r2SCAN + a Boltzmann size-effect model run on CaCu₄In (F-43m), J ∥ [10-1] on (111), single crystal, Fuchs-Sondheimer-type diffuse surfaces with p = 0 (remark: not checked against measurements; its bulk resistivity comes from a calculation that missed its lab check) finished: ρ_film (5 nm, 295 K) = 27.2 μΩ·cm, ρ_film (10 nm, 295 K) = 20.6 μΩ·cm, ρ_film (20 nm, 295 K) = 17.3 μΩ·cm